DFT results

CuAl3P2Se2 (space group P-4m2, no. 115), Vac_P center; DFT-HSE06 (remark: further charges may be stable); transition level above valence band (+1/-1): 0.89 eV; transition level below conduction band (+1/-1): 1.01 eV